Calculated properties

* β-Si3N4, platinum at an interstitial site (Pt_i), charge +1, spin 1/2, about Ci symmetry, nucleus: N with 3 Si at 1.77 Å and 1 Pt at 2.40 Å, 2.4 Å from the atom with the most spin, mean of 4 alike: DD-PBE0 on HSE06 geometries isotropic ¹⁴N hyperfine coupling a 17.9 MHz, axial ¹⁴N hyperfine coupling b (A∥ = a + 2b) 4.10 MHz, quadrupole coupling eQVzz/h of ¹⁴N -0.93 MHz, net spin on the atom (in its Voronoi cell) 0.074 electrons